First-principles data

GeZr2O6 (P-3m1) was studied in MACE-MPA-0 (machine-learned potential), where its elastic stiffness c44 equals 160.2 GPa, its Poisson's ratio from the Hill-averaged bulk and shear moduli equals 0.347, its speed of sound (longitudinal, polycrystalline) equals 7.253 km s⁻¹, its vt (polycrystal) equals 3.514 km s⁻¹ and its Debye temperature ΘD from the average sound velocity equals 532.9 K.